{"formula": "transition state for gas-phase oxidative addition of H2 to Mo(CH2CHCHCH2)2 to give MoH2(CH2CHCHCH2)2", "case": "triplet pathway, step 1 of 2", "xc": "ωB97X-D3(BJ)", "length of the H-H bond cleaved in the reaction [Å]": 0.77, "Mayer BO for the H-H bond that undergoes cleavage": 0.91, "bond distance d_Mo–H of the shorter bond created by the reaction [Å]": 2.61, "MBO of the shorter Mo–H bond formed by the reaction": 0.09, "Mo–H distance for the longer bond formed in the reaction [Å]": 2.80, "Mayer BO of the longer Mo-H bond created by the reaction": 0.08}